Fe2Pt6Au (space group C2/m)
functional: DFT (r2SCAN)
Fe spin moment magnitude (with SOC): 3.47 μB
Pt spin moment magnitude (with SOC): 0.26 μB
total spin moment M_spin with spin–orbit coupling (SOC): 8.30 μB per formula unit

NaCu(IO3)3 (space group P-1)
functional: DFT (r2SCAN)
Cu spin moment magnitude (with SOC): 0.69 μB

Zr3Co8Pt (space group R3m)
functional: DFT (r2SCAN)
Zr spin moment magnitude (with SOC): 0.35 μB
total spin moment M_spin with spin–orbit coupling (SOC): 10.35 μB per formula unit

Rb2Pt3PuO12 (space group R-3m)
functional: DFT (r2SCAN)
Pt spin moment magnitude (with SOC): 0.25 μB
Pu spin moment magnitude (with SOC): 1.14 μB
total spin moment M_spin with spin–orbit coupling (SOC): 1.58 μB per formula unit

Ti4ZnBi (space group Cmmm)
functional: DFT (r2SCAN)
Ti spin moment magnitude (with SOC): 0.64 μB

Sr2CePaO6 (space group P21/c)
functional: DFT (r2SCAN)
Ce spin moment magnitude (with SOC): 0.92 μB
total spin moment M_spin with spin–orbit coupling (SOC): 0.99 μB per formula unit

Tl4PuO5 (space group I4/m)
functional: DFT (r2SCAN)
Pu spin moment magnitude (with SOC): 1.79 μB

ZnMnTe2 (space group R3m)
functional: r2SCAN+rVV10
Mn spin moment magnitude (with SOC): 4.31 μB

GdCuSnSe3 (space group Cmcm)
functional: DFT (r2SCAN)
Gd spin moment magnitude (with SOC): 6.96 μB

Cr2RhPt (space group Pmm2)
functional: DFT (r2SCAN)
Cr spin moment magnitude (with SOC): 2.92 μB

HfMn4Pt15 (space group P4/mmm)
functional: DFT (r2SCAN)
Mn spin moment magnitude (with SOC): 4.08 μB
total spin moment M_spin with spin–orbit coupling (SOC): 18.27 μB per formula unit

TlPbFeF6 (space group P3)
functional: r2SCAN+U
Fe spin moment magnitude (with SOC): 4.06 μB